Within r²SCAN, Ru (P63/mmc) (in shear on (0001) along [1-100], other stresses relaxed) is found to have a shortest Ru–Ru bond length at peak stress among bonds present in the unstrained crystal of 2.54 angstrom and a d_max(Ru–Ru) at peak stress over the neighbour pairs of the undeformed lattice of 2.88 angstrom.